Computed values

Formula; Symmetry; Theory; Mean imaginary part of the interband dielectric function from 800 to 2500 nm
Ti2Pd6Pt; C2/m, monoclinic; r²SCAN; 43
GaTaSe2; P-6m2, hexagonal; r²SCAN; 19
MgV2Ru3; P4/mmm, tetragonal; r²SCAN; 38
α-Ga; -; r²SCAN; 36
CaRu2GeAs; I4mm; r²SCAN; 15
Y2Pt; Pnma, orthorhombic; r²SCAN; 26
DyCuIn; P-62m, hexagonal; r²SCAN; 34
Sc3RuZn8; P3m1, trigonal; r²SCAN; 42
Ce2Ir3Cu; R-3m, rhombohedral; r²SCAN; 64
MgZr2Pd2; P4/mbm, tetragonal; r²SCAN; 43
Zr; P63/mmc, hexagonal; r²SCAN; 50
Hf6WSb2; P-62m, hexagonal; r²SCAN; 41
Ti2Pt2In; P4/mbm; r²SCAN; 38
Y2ZrRu; Imm2, orthorhombic; r²SCAN; 36
Ba2ZnGe3; Fmmm, orthorhombic; r²SCAN; 15
HfPt5Al; P4/mmm; r²SCAN; 13
Ta2PtC; R-3m, rhombohedral; r²SCAN; 33
Hf4AlGeN2; P-6m2; r²SCAN; 36
Pd2Au3Ga2; C2/m, monoclinic; r²SCAN; 30
Ti4N3; C2/m, monoclinic; r²SCAN; 29
AcCu2GeSi; I4mm; r²SCAN; 17
Y5HfSb6; C2/m, monoclinic; r2SCAN+rVV10; 7.3
PuRh2Si2; I4/mmm, tetragonal; r²SCAN; 40
ScPd14In; P4/mmm, tetragonal; r²SCAN; 49
Hf2VZn; P4/mmm, tetragonal; r²SCAN; 33
ZrSb2; Pnnm, orthorhombic; r²SCAN; 35
Fe; R-3m, rhombohedral; r²SCAN; 25
MgAu6In; I4/mmm, tetragonal; r²SCAN; 30
CuZn5; P-62m, hexagonal; r²SCAN; 15
V3Fe2Pt3; Immm, orthorhombic; r²SCAN; 41
Ba2PtAu6Bi; C2/m; r²SCAN; 36
Ca4Ge5Si2; P2/m, monoclinic; r²SCAN; 29